DFT results

CoTa2O7 in P1
functional: r2SCAN+U+rVV10
E_form: -2.36 eV/atom

CsLiCo2Si4O10F2 in C2/m
functional: r2SCAN+U+rVV10
E_form: -2.77 eV/atom